Simulation summary

- gaseous Sn(acac)2, name: bis(acetylacetonato)tin: ωB97X-D3(BJ) length of the shortest bond between central Sn and ligand O 2.134 Å, maximum Sn–O distance (central atom to ligand) 2.272 Å, smallest angle between two Sn–O bonds at the same Sn atom 77 deg, ∠(O–Sn–O)_max 147 deg